At the DD-RSH-CAM level, a Gd_Ga center in GaSb shows a distance between Gd and its nearest neighbor Sb in the 0 charge state of 2.93 angstrom and an off-centre displacement of the Gd atom at charge 0 of 2.22 angstrom. According to HSE06-D3(BJ)//r2SCAN+rVV10, the etch step (*O)3SiF + HF(g) → (*O)2SiF2 + *OH (HF breaking the Si-O back bond; biaxially strained by -2%) on hydroxylated (101) face of α-cristobalite (SiO2) bearing 4.9 Q³ silanols per nm² (1.57 nm² supercell) has a calculated band gap of the thin slab before the reaction step, including surface states of 7.83 eV, a slab HOMO energy vs. vacuum before the reaction step of -9.20 eV, a lowest unoccupied level of the slab relative to the vacuum level before reaction of -1.37 eV, a calculated HOMO–LUMO gap of the thin slab at the transition state, including surface states of 7.61 eV and a calculated E_gap (thin slab, incl. surface states, products adsorbed) of 7.92 eV.